First-principles data

At the DFT-HSE06 level, CoNiPt$_{2}$ in P$\bar{1}$ shows a theoretical VBM–CBM gap of 0.00 eV. According to HSEsol, Al$_{4}$NbRu$_{5}$ in P4/mmm has a theoretical VBM–CBM gap of 0.00 eV. According to rMS-RPBEl, MnPd$_{2}$Pt in P4/mmm (constrained to the MnPtNi$_{2}$ lattice) has a theoretical VBM–CBM gap of 0.00 eV. According to DFT-HSE06, Cd$_{2}$Ga$_{2}$Sn$_{3}$ in C2/c (75% unlike-species pairs, P$\bar{1}$ ordering) has a theoretical VBM–CBM gap of 0.00 eV. According to rVV10, monoclinic Ta₂ReS₃Se₃ in Cm, #8 has a theoretical VBM–CBM gap of 0.00 eV. According to GW (G₀W₀@r2SCAN), Ag$_{2}$Al$_{2}$S$_{5}$Zn in Cm has a theoretical VBM–CBM gap of 2.51 eV. According to DFT-HSE06, Ir3RuO8 in Immm (+3% uniaxial strain along [100], other dimensions held) has a theoretical VBM–CBM gap of 0.00 eV. At the DFT-HSE06 level, C$_{2}$Hf$_{7}$N$_{2}$Ti in Pmm2 shows a theoretical VBM–CBM gap of 0.00 eV.